Pt2GeSi [Pmn21]; PBEsol; density of states within about 0.2 eV of the Fermi level: 0.229 states/eV per atom
NaCl-type CdTe; LDA; density of states within about 0.2 eV of the Fermi level: 0.472 states/eV per atom; mean Fermi velocity: 5.605 10⁵ m/s
PdZnAl6 [Pmmm], -2% uniaxial strain along [100]; PBE; density of states within about 0.2 eV of the Fermi level: 0.341 states/eV per atom; energy relative to the unstrained cell: 1.709 meV/atom; uniaxial stress, positive in tension: -1.407 GPa
AsTe [F-43m]; r2SCAN; density of states within about 0.2 eV of the Fermi level: 0.697 states/eV per atom; mean Fermi velocity: 7.039 10⁵ m/s; energy relative to the rocksalt structure: 364.6 meV/atom
TaNbP2 [P-6m2]; PBEsol+SOC; density of states within about 0.2 eV of the Fermi level: 0.175 states/eV per atom; mean Fermi velocity: 3.326 10⁵ m/s
HfAg5Sn2 [Pmm2]; r2SCAN; density of states within about 0.2 eV of the Fermi level: 0.379 states/eV per atom
Cu2MgSiO4 [P-3m1]; optB88-vdW (remark: doubtful); density of states within about 0.2 eV of the Fermi level: 0.301 states/eV per atom
NiAs-type AuSn, -2% uniaxial strain along [11-20]; LAK; density of states within about 0.2 eV of the Fermi level: 0.335 states/eV per atom; mean Fermi velocity: 11.53 10⁵ m/s; uniaxial stress, positive in tension: -0.538 GPa